Calculated properties

compound	space group	functional	remark	energy of mixing from BaAg3In and BaCu3In in the I4mm structure [meV/atom]
intermetallic BaCuAg₂In	I4mm, no. 107	DFT-PBEsol	doubtful: the cell and its end members may not have kept one structure	6.344